Within r2SCAN meta-GGA, Cd2GeSiAs4 [I-4] is found to have an electronic permittivity by r2SCAN of 12.62. Ca2Ga2O5 [Ima2] was studied in r2SCAN meta-GGA, where its electronic permittivity by r2SCAN equals 3.62. orthorhombic Be2GeSiN4 [Pmn21, #31] was studied in r2SCAN meta-GGA, where its electronic permittivity by r2SCAN equals 4.57. Within r2SCAN meta-GGA, triclinic LiAg2SbSeS3 [P1, #1] is found to have an electronic permittivity by r2SCAN of 6.85. Within r2SCAN meta-GGA, Sr3Ti2Si(BO3)6 [P-1] is found to have an electronic permittivity by r2SCAN of 3.45. Within r2SCAN meta-GGA, orthorhombic MgHfSb2O8 [Immm, #71] is found to have an electronic permittivity by r2SCAN of 3.92. rhombohedral TiSn2GeO6 [R3m, #160] was studied in r2SCAN meta-GGA, where its electronic permittivity by r2SCAN equals 6.54. Within r2SCAN meta-GGA, cubic Ba2InTaO6 (barium indium tantalate) [Fm-3m, #225] is found to have an electronic permittivity by r2SCAN of 4.34. rhombohedral GaSbSe3 [R3m, #160] was studied in r2SCAN meta-GGA, where its electronic permittivity by r2SCAN equals 12.19. Within r2SCAN meta-GGA, hexagonal WMoSe4 [P-6m2, #187] is found to have an electronic permittivity by r2SCAN of 12.65. triclinic Mg2Sb3(BF4)4F9 [P1, #1] was studied in r2SCAN meta-GGA, where its electronic permittivity by r2SCAN equals 2.22. tetragonal Cu2ZnSiSe4 (copper zinc silicon selenide) [I-4, #82] was studied in r2SCAN meta-GGA, where its electronic permittivity by r2SCAN equals 8.36.